Computed values

compound  space group  system  functional  remark  result  measured
monoclinic In2SbBi(010) surface  #11  t_film = 9.7 Å  LDA  doubtful  density of states within about 0.2 eV of the Fermi level 0.355 states/eV per atom  -
rhombohedral Hf3ZrCN3  #160  B_C, 1 in every 4 substituted  PBEsol  -  density of states within about 0.4 eV of the Fermi level 0.270 states/eV per atom  -
wurtzite magnesium selenide  #186  -  PET-MAD-S 1.6 (machine-learned potential)  -  elastic constant C44 15.59 GPa; Poisson's ratio (Hill average) 0.337; longitudinal speed of sound in a polycrystal 4.660 km/s; transverse speed of sound in a polycrystal 2.310 km/s; elastic Debye temperature 259.3 K  -
PtPd2NiSi4  Pm  neutral Pt vacancy (site 1 of 2), 32-atom cell  PBEsol  -  density of states within about 0.4 eV of the Fermi level 0.296 states/eV per atom  -
wurtzite aluminum nitride(10-10) surface  #186  t_film = 8.1 Å  RPBE  -  electron affinity 2.89 eV  AlN (wurtzite, P63mc): electron affinity 1.9 eV (298 K)
MgIn5  P-62m  -  r2SCAN  -  density of states within about 0.2 eV of the Fermi level 0.474 states/eV per atom  -
gamma-TiCu(100) surface  #129  t_film = 9.4 Å  PBEsol  -  density of states within about 0.2 eV of the Fermi level 0.869 states/eV per atom  -
trigonal PtSeTe  #156  neutral F_i, 27-atom cell, chemical potentials of the pure elements  SevenNet-0 (machine-learned potential)  doubtful: it includes the strain energy of another functional's geometry  formation energy -0.53 eV  -